DFT results

[PBE] cadmium diarsenide (CdAs₂) (Pna2₁): volume = 28.5 Å³/atom
[PBEsol] aluminum diboride (AlB₂) (P6/mmm), (10-10) plane strained biaxially by +0.75%: lattice constant c = 3.281 Å, density = 3.135 g/cm³, mean distance to the nearest neighbour = 1.949 Å, shortest distance from B to its first shell of neighbours = 1.732 Å, longest distance from B to its first shell of neighbours = 1.741 Å, strain normal to the (10-10) plane = -0.163 % [experiment: unstrained AlB2 (C32, P6/mmm): a = 3.01, c = 3.25 Å; unstrained AlB2 (hexagonal, P6/mmm): density 3.19 g/cm³ (X-ray)]
[LDA (VWN)] Nb2PtCu (P4/mmm), on the lattice of Zr2PtCu: density of states within about 0.2 eV of the Fermi level = 1.313 states/eV per atom, mean Fermi velocity = 2.555 10⁵ m/s
[LDA] Si7C6Ge (Imm2), +1.6% uniaxial strain along [001], other dimensions held: density of states within about 0.4 eV of the Fermi level = 0.074 states/eV per atom